First-principles data

## F/Mo(110) at a coverage of 7.2 atoms/nm², recoil ejection of F from the surface, kick along the outward normal to the F atom, which has 3 F-Mo bonds to the surface and is outermost, 0.84 nm² cell at 0 K, one trajectory after a recoil of 5.733 eV
r2SCAN molecular dynamics results
remark: may be off, as the trajectory didn't conserve energy well; the fragment may still share charge with the slab where its flight was stopped
perpendicular kinetic energy E⊥ of F at 7.24 fs: 4.86 eV
perpendicular kinetic energy E⊥ of F at 15.45 fs: 3.49 eV
perpendicular kinetic energy E⊥ of F at 23.52 fs: 2.50 eV
perpendicular kinetic energy E⊥ of F at 35.17 fs: 1.81 eV

## HF-modified (5.2 nm⁻²) reconstructed a-InGaZnO4 surface with OH, recoil ejection of F from the surface, kick along the outward normal to the F atom, which has 1 F-Zn bond to the surface and lies 0.69 Å below the highest atom, 1.16 nm² cell at 0 K, one trajectory after a recoil of 6.383 eV
r2SCAN molecular dynamics results
remark: the fragment may still share charge with the slab where its flight was stopped; a learned potential made the glass
perpendicular kinetic energy E⊥ of F at 6.78 fs: 5.90 eV
perpendicular kinetic energy E⊥ of F at 13.95 fs: 5.15 eV
perpendicular kinetic energy E⊥ of F at 20.32 fs: 4.58 eV
perpendicular kinetic energy E⊥ of F at 28.45 fs: 3.89 eV
perpendicular kinetic energy E⊥ of F at 37.25 fs: 3.13 eV
perpendicular kinetic energy E⊥ of F at 46.25 fs: 2.52 eV

## fluorinated m-HfO2(001) with 7.6 bridging F nm⁻², plus 5.7 nm⁻² O → 2 F replacements, recoil ejection of F from the surface, kick along the outward normal to the F atom, which has 3 F-Hf bonds to the surface and lies 2.37 Å below the highest atom, 1.06 nm² cell at 0 K, one trajectory after a recoil of 16.62 eV
r2SCAN molecular dynamics results
perpendicular kinetic energy E⊥ of F at 4.18 fs: 15.91 eV
perpendicular kinetic energy E⊥ of F at 8.55 fs: 13.29 eV
perpendicular kinetic energy E⊥ of F at 12.65 fs: 9.32 eV
perpendicular kinetic energy E⊥ of F at 18.45 fs: 5.74 eV
perpendicular kinetic energy E⊥ of F at 25.92 fs: 4.02 eV
perpendicular kinetic energy E⊥ of F at 34.25 fs: 2.91 eV

## fluorinated α-Al2O3(0001) (terminal F 5.1 nm⁻², bridging F 5.1 nm⁻²), recoil ejection of F from the surface, kick along the outward normal to the F atom, which has 3 F-Al bonds to the surface and lies 2.33 Å below the highest atom, 1.37 nm² cell at 0 K, one trajectory after a recoil of 14.99 eV
r2SCAN molecular dynamics results
perpendicular kinetic energy E⊥ of F at 45.65 fs: 1.95 eV
perpendicular kinetic energy E⊥ of F at 58.72 fs: 1.52 eV
perpendicular kinetic energy E⊥ of F at 71.16 fs: 1.33 eV